DFT results

Q: What does HSE06 hybrid DFT give for MgZn4Se4Te(010) [Cm, No. 8] (slab thickness = 4.1 Å)?
A: The calculated Eg (direct) is 3.483 eV.

Task: estimate the r2SCAN meta-GGA result for the (0001) surface of Ta3W4Mo2 [P-3m1] (16.5 Å film).
Answer: density of electronic states g(E) within roughly 0.2 eV on either side of the Fermi level 0.642 states/eV per atom